DFT results

Compound & Symmetry & Case & Theory & Remark & Result \\
\hline
monoclinic HfO2 & P21/c & Ta on Hf's site next to interstitial H, charge -1, C1 symmetry & PBEsol at r2SCAN's lattice & - & length of the defect's H-Ta bond 1.819 Å \\
(101)-oriented alpha-cristobalite SiO$_{2}$ with 4.9 Q3 Si-OH surface sites per nm² & - & band of the bend of CH bonded to two C (the 6th highest in wavenumber of 8 such; one mode per cell) at the reacting site after the step O-H* + SiPh(OMe)3 → O-SiPh(OMe)2* + MeOH, 1.6 nm² cell & PBEsol & such values missed their lab check in r2SCAN+rVV10; another conformer than in r2SCAN+rVV10; the product may have lower forms & harmonic normal-mode frequency 838 cm⁻¹ \\